DFT results

| compound | method | remark | hole barrier [eV] |
|---|---|---|---|
| Sc3Zr on top of amorphous silica | r2SCAN with HSE06 band edges | a learned potential made the glass; doubtful | 5.79 |
| I4/mcm CuAl2(110) on C2/m BiSe2(100) | r2SCAN+rVV10 with HSE06 band edges | this method failed a lab check: a barrier's change between two metals on one substrate | 0.671 |